[RPBE] a single Ag adatom on Ni(111) under 1.5% of biaxial tension: shortest distance to an Ni atom at the most stable adsorption site = 2.63 angstrom, zad − z_top(clean) at the lowest-energy site = 2.16 angstrom, Bader charge in the most favourable adsorption site = 0.04 e, absolute Hirshfeld spin moment of the adatom at its most stable site = 0.00 μ_B, hcp-site energy referenced to the fcc site = 0.012 eV
[PBEsol] a single Co adatom on two layers of pseudomorphic Ni on Cu(111) (remark: the added element's arrangement is assumed): shortest distance to an Ni atom at the transition state of the lowest-barrier hop = 2.16 angstrom, height h at the TS of the most favorable hop, above the top atom of the clean surface = 1.56 angstrom, Bader charge at the transition state of the lowest-barrier hop = 0.18 e, magnitude of the adatom's Hirshfeld spin moment at the transition state of the lowest-barrier hop = 2.16 μ_B